{"compound": "hydroxylated α-cristobalite SiO2(101) (single silanols, 4.9 OH/nm²)", "system": "band of the scissor of OH2 bonded to Y (one mode per cell) at the reacting site before the step Y-O-H* + HfCl4 → Y-O-HfCl3* + HCl (earlier: YCp3 binds at O-H and loses Cp as CpH, then H2O replaces the grafted group's Cp with OH, releasing CpH (twice)), lateral cell size 1.6 nm²", "method": "GGA-PBEsol", "remark": "such values missed their lab check in r2SCAN+rVV10; one OH had gained or lost an atom beforehand, which the equation doesn't show", "harmonic vibrational frequency [cm-1]": 1519}